DFT results

DD-RSH-CAM run on wurtzite GaAs, arsenic vacancy (remark: further charges may be stable) finished: transition level ε(+1/-1) measured from the VBM = 0.73 eV, transition level ε(+1/-1) measured down from the CBM = 0.79 eV, transition level ε(-1/-3) measured from the VBM = 1.17 eV, transition level ε(-1/-3) measured down from the CBM = 0.36 eV
r2SCAN+rVV10 run on WMo3Se8 (space group P-6m2), (0001)-oriented surface, terminated by Se over Mo, Se, Se and W, from the bulk band edges finished: valence band maximum below the vacuum level = 5.15 eV
HSE run on Pr(SO4)Cl (space group P21/c), (010) surface, ending in O (out of SO2) over Cl, SO (out of SO2), O, O, Pr, Pr, O, O and SO2, from the bulk band edges (remark: 4f levels left out) finished: CBM depth below vacuum = 3.25 eV
DD-RSH-CAM run on AgBiSCl2 (space group Cmcm), fluorine substitutional on sulfur (remark: further charges may be stable) finished: transition level ε(+1/-1) measured from the VBM = 2.07 eV, transition level ε(+1/-1) measured down from the CBM = 0.45 eV